{"compound": "two-atom system of uncharged Be and Se in free space", "system": "lowest electronic state found, relative to the separate atoms", "method": "scalar-relativistic CCSD(T)", "remark": "not checked against measurements", "interaction energy (0.35 Å apart) [eV]": 813.5, "interaction energy (0.4 Å apart) [eV]": 594.7, "interaction energy (0.45 Å apart) [eV]": 435.6, "interaction energy (0.5 Å apart) [eV]": 320.4, "interaction energy (0.6 Å apart) [eV]": 180.1, "interaction energy (0.7 Å apart) [eV]": 107.8}
{"compound": "monoclinic HfO2(001) hydroxylated to 7.6 bridged OH groups/nm²", "system": "C atom (in C9H24HfN3; bonded to 3 H and C; one of 3 alike) of the adsorbed product of the step O-H* + Hf(NEtMe)4 → O-Hf(NEtMe)3* + HNEtMe, coverage 0.95 per nm²", "method": "r2SCAN ΔSCF on r2SCAN+rVV10 geometries", "remark": "not checked against measurements; the product may have lower forms", "core-level C 1s binding-energy shift (relative to C bonded to 3 H and C in gaseous Hf(NEtMe)4) [eV]": -0.40, "initial-state part of the C 1s shift (relative to C bonded to 3 H and C in gaseous Hf(NEtMe)4) [eV]": 0.50, "final-state (screening) part of the C 1s shift (relative to C bonded to 3 H and C in gaseous Hf(NEtMe)4) [eV]": -0.90}
{"compound": "two-atom system of uncharged Cu and I in free space", "system": "lowest electronic state found, spin-unrestricted", "method": "scalar-relativistic r2SCAN", "net number of unpaired spins (1.5 Å apart)": 0.00, "net number of unpaired spins (1.6 Å apart)": 0.00, "net number of unpaired spins (1.8 Å apart)": 0.00, "net number of unpaired spins (2 Å apart)": 0.00, "net number of unpaired spins (2.2 Å apart)": 0.00}
{"compound": "carbon-depositing step CH3C(C)CHC(C)C* → CH3C(C)CHCC* + C* on the (0001) face of ruthenium", "method": "rev-vdW-DF2", "remark": "this method missed its lab check", "activation barrier from the adsorbed reactant [eV]": 0.93}
{"compound": "InGaZnO4 with an amorphous structure", "system": "Ga atom (bonded to 4 O at 1.80 to 1.88 Å) (the 2nd highest in coupling of 3 such), defect-free, quenched sample 3", "method": "LAK on r2SCAN geometries", "remark": "such values missed their lab check; a learned potential made the glass", "quadrupole coupling C_Q of ⁷¹Ga [MHz]": 16.6}
{"compound": "reaction (EtCp)* → cyclo[C(CHCH3)CHCHCHCH]* + H* on Si-terminated NiSi2(111)", "method": "harmonic transition-state theory on r2SCAN+rVV10//rev-vdW-DF2", "remark": "the same calculation in rev-vdW-DF2 missed its lab check on barriers", "log10 of the forward rate constant in s⁻¹ (200 °C)": 5.9, "log10 of the forward rate constant in s⁻¹ (300 °C)": 7.0, "log10 of the forward rate constant in s⁻¹ (400 °C)": 7.7, "log10 of the backward rate constant in s⁻¹ (300 °C, per site at unit coverages)": 2.7}
{"compound": "Al substituting for Sc at the coincidence interface of Al3Sc(111) with Si-terminated 3C-SiC(111)", "system": "one antisite atom per 1.16 nm², matched at 4:13 surface cells, rotated by 13.9°, SiC strained by 4.1% and 4.1%", "method": "r2SCAN", "remark": "not checked against measurements; an idealized interface, with no sites tried inside the SiC", "segregation energy from a substitutional site in bulk Al3Sc (negative if bound) (most stable site) [eV]": -1.34}
{"compound": "cleavage of the BeH–H bond in gas-phase BeH2", "method": "ωB97M-V//ωB97X-D3(BJ)", "remark": "not checked against measurements", "bond dissociation energy at 0 K [eV]": 4.11}
{"compound": "tungsten carbide", "space_group": "P-6m2", "system": "randomly distributed substitutional H on C sites, 11.8 per 100 lattice sites, or 24% of the C sites, atoms at rest, averaged over directions", "method": "r2SCAN + Kubo-Greenwood on PBEsol geometries", "remark": "not checked against measurements; not fully relaxed", "residual resistivity [μΩ cm]": 164, "residual resistivity per defect concentration [μΩ cm per % of sites]": 14}
{"compound": "clean Mo(110) surface", "system": "reaction MoCl5 → MoCl4* + Cl* at a full inhibitor layer of hexanethiol (bound by HexSH → C6H13* + S* + ½ H2; 2.6 per nm²), 1.54 nm² cell", "method": "rev-vdW-DF2//r2SCAN+rVV10", "remark": "not checked against measurements; its electronic state is in doubt; other bonds change too; the inhibitors move aside, over an unknown barrier", "reaction energy (from the separated reactants to the adsorbed products) [eV]": -2.79}
{"compound": "amorphous Si3N4 with 4.3 NH2 and 4.3 NH per nm²", "system": "reaction N-H* + Ru(EtCp)2 → N-Ru(EtCp)* + EtCpH (Ru(EtCp)2 = bis(ethylcyclopentadienyl)ruthenium) at a full inhibitor layer of 1,2,4-triazole (bound by triazole + NH2* → C2H2N3* + NH3; 3.4 per nm²), 1.16 nm² cell, gas at 10 Pa", "method": "transition-state theory on r2SCAN+rVV10", "remark": "not checked against measurements; its edge-sharing tetrahedra may be unusually reactive; one patch of a glass that a learned potential made; the slab has a lower form; with estimated vibrations", "log10 of the net rate per site in s⁻¹, ignoring competing reactions (150 °C)": -28.8, "log10 of the net rate per site in s⁻¹, ignoring competing reactions (250 °C)": -23.6, "log10 of the net rate per site in s⁻¹, ignoring competing reactions (350 °C)": -20.0}
{"compound": "reaction Ni(tmeda)Cl2* → Ni(CH3N(CH2)CH2CH2N(CH3)CH3)Cl2* + H* on Ni/Si-terminated NiSi(111)", "system": "tmeda: tetramethylethylenediamine", "method": "r2SCAN+rVV10//rev-vdW-DF2", "remark": "this method puts whole depositions too far uphill; may be bound too weakly, as this method favours another spin", "reaction energy (each species adsorbed separately) [eV]": -1.56}
{"compound": "wurtzite Al0.75Sc0.25N with hafnium substituted on 6.25% of cation sites and a compensating cation-vacancy concentration of 2.08% of cation sites", "system": "(0001) film at -1% biaxial strain, one quasi-random Al32Sc12Hf3N48 cell, single domain", "method": "LDA", "remark": "the same calculation in r2SCAN+rVV10 missed its lab check", "piezoelectric constant d33,f of a clamped film (along its normal) [pm/V]": 12.76}
{"compound": "HfCl4 on AlN(10-10) capped by one F per surface Al and one H per surface N", "system": "coverage 1.08 per nm², intact", "method": "r2SCAN+rVV10", "net Bader charge on the adsorbate [e]": 0.04, "vacuum level shift on adsorption [eV]": 0.85}
{"compound": "carbon-depositing step CCHCHCCHO* → CHCHCCHO* + C* on the (111) face of iridium", "method": "optB88-vdW//rev-vdW-DF2", "remark": "the same calculation in rev-vdW-DF2 missed its lab check", "activation barrier from the adsorbed reactant [eV]": 1.13}
{"compound": "freestanding (001)-oriented HfO2 thin film 6 cation layers thick, cut from the ferroelectric orthorhombic Pca2_1 phase", "system": "polar axis c, 1×2 cell, with 2 × (OH⁻ added on the positive face and H⁺ added on the negative face), doped with 1 Y for Hf and 1 interstitial H per 52 Å² cell, dopants in the middle layers", "method": "r2SCAN on r2SCAN+rVV10 geometries", "remark": "not checked against measurements; includes a lasting rearrangement of the host; sensitive to the arrangement of H; its sign can depend on which middle layer the dopants took", "change on doping in the vacuum-level step (polarization's positive face minus polarization's negative face) [eV]": -0.22}